Computed values

* surface reaction SiCl3_ads → SiCl2_ads + Cl_ads on single-crystal Ni(111): rev-vdW-DF2 (remark: not checked against measurements) ΔE_rxn (species adsorbed separately) -0.64 eV
* clean C54-TiSi2(001), reaction MoO2Cl2 → MoO2Cl* + Cl* at a full inhibitor layer of ethanol (bound by EtOH → C2H5O* + H*; 5.1 per nm²), slab cell with a surface area of 1.57 nm²: rev-vdW-DF2//r²SCAN+rVV10 (remark: not checked against measurements; from a constrained structure, not a true saddle; the slab has a lower form; the top may be a constrained point on the way into the layer) TS energy relative to separated reactants -0.11 eV
* reaction Co(acac)* + O* → Co(CH3C(O)CHC(CH2)O)* + OH* on Co(0001), acac: acetylacetonate: harmonic transition-state theory on RPBE//rev-vdW-DF2 (remark: the barrier may be too low, as DFT didn't follow the whole path) log₁₀(k1/s⁻¹), forward step, per site with θ = 1 for each adsorbed reactant, T = 200 °C 3.5, log₁₀(k1/s⁻¹), forward step, per site with θ = 1 for each adsorbed reactant, T = 300 °C 5.1, log₁₀(k1/s⁻¹), forward step, per site with θ = 1 for each adsorbed reactant, T = 400 °C 6.2, lg(k_rev/s⁻¹) at 300 °C, site-normalised, unit coverages 6.3
* electron-impact cracking of Si2Cl6 gas to Si(SiCl3)Cl2⁺ + Cl + 2e⁻: PBE0-D3(BJ)//ωB97X-D3(BJ) (remark: not checked against measurements) thermochemical reaction threshold ΔE(0 K) 12.10 eV
* aqueous-phase [Ta(C4H5NO4)(OH)3], octahedral, singlet, ligand bound by 1 amine N and 2 carboxyl O; ligand, in any protonation state: L-aspartate: ωB97M-V/SMD//B3LYP-D4 with 12 explicit outer waters combined IAO charge of all outer-sphere H2O molecules 0.13 e
* V_O in a-In-Ga-Zn-O (In:Ga:Zn = 4:2:3), mean over sites, Fermi level at the conduction band minimum, against ½O2: HSE (remark: a learned potential made the glass; not checked against measurements) energy of formation for charge state +2 3.02 eV
* monoclinic ZrO2 [P21/c], C incorporated on the O sublattice paired with C incorporated on the O sublattice, q = +2, 3-coordinate O site, point group C1: PBEsol at r²SCAN's lattice (remark: the structure may be metastable in r2SCAN) C-C bond distance at the defect site 1.260 Å
* bixbyite In2O3 [Ia-3], Fe incorporated on the In sublattice, In site surrounded by 6 O atoms averaging 2.19 Å away, m_tot(q = +1) = 4 μB, m_tot(q = 0) = 5 μB: DD-r²SCAN (remark: such values missed their lab check) energy released on relaxing charge state +1 from the equilibrium geometry of charge state 0 to its own 0.76 eV, Huang–Rhys S of the final charge state +1 after a vertical transition at the geometry of charge state 0 19, ħΩ (charge +1, +1/0 configuration coordinate) 34 meV, energy released on relaxing charge state 0 from the equilibrium geometry of charge state +1 to its own 1.03 eV, Huang–Rhys S of the final charge state 0 after a vertical transition at the geometry of charge state +1 25, ħΩ (charge 0, +1/0 configuration coordinate) 37 meV
* amorphous InGaZnO4 (cooled at 3 K/ps), Zn atom (bonded to 3 O and 1 H; to 4 O without the defect; 1.93 Å from the defect) at an O vacancy holding one H (charge +1; as H on metal; the missing O was bonded to 1 Ga and 3 Zn; nearest metals Ga at 1.8 Å, Zn at 1.9 Å, Zn at 2.9 Å, Zn at 3.1 Å and Ga at 3.3 Å): HSE06 on r²SCAN geometries (remark: such values missed their lab check; a learned potential made the glass; includes a lasting rearrangement of the glass) ⁶⁷Zn quadrupolar coupling constant C_Q 30.5 MHz
* ferroelectric LiTaO3, Cl incorporated on the O sublattice: r²SCAN Bader charge of the Cl atom in charge state +1 -0.71 e
* Rh [Fm-3m], under [111] uniaxial compressive stress: r²SCAN E (small strain) 481 GPa
* amorphous In-Zn oxide (In:Zn = 1:3), O atom (bonded to 4 Zn; 2.91 Å from the defect) at interstitial H (charge +1; as a hydroxyl; nearest metals Zn at 2.3 Å, Zn at 2.3 Å, Zn at 2.5 Å, Zn at 2.5 Å and In at 2.6 Å): HSE06 on r²SCAN geometries (remark: such values missed their lab check; a learned potential made the glass) ¹⁷O C_Q 5.62 MHz
* phenol adsorbed on α-quartz SiO2(0001) with 9.7 geminal silanols per nm², coverage 0.70 per nm², intact: HSE06-D3//r²SCAN+rVV10 (remark: the same calculation in r2SCAN+rVV10 missed its lab check) binding energy to the surface (negative if bound) -0.71 eV
* gas-phase reaction AlMe2F → AlMe2 + F: a collision-limit estimate on ωB97M(2)//PBE0-D3(BJ) (remark: not checked against measurements) log10 of an upper bound on the high-pressure rate constant in s⁻¹ at 200 °C -57.3, log10 of an upper bound on the high-pressure rate constant in s⁻¹ at 300 °C -44.4, log10 of an upper bound on the high-pressure rate constant in s⁻¹ at 400 °C -35.3
* the gas-phase dissociative electron attachment e⁻ + CFClBrI → CFClBr⁻ + I: CCSD(T)//ωB97X-D3(BJ) (remark: not checked against measurements) thermochemical reaction threshold ΔE(0 K) -0.39 eV
* CHCHCHCC_ads on ruthenium (10-11): optB88-vdW//rev-vdW-DF2 (remark: the same calculation in rev-vdW-DF2 missed its lab check) formation energy referenced to gas-phase CH4 and H2 4.24 eV